crystal  space group  case  functional  lattice parameter a [Å]  b lattice parameter [Å]  unit-cell parameter c [Å]  average distance from the dopant site to its nearest neighbor [Å]  volumetric strain based on volume per atom [%]
AgLaSSe2Sr  Cmcm  I_{Se} defect, substituted fraction x = 1/12  r2SCAN meta-GGA  4.275  13.84  10.87  2.919  1.077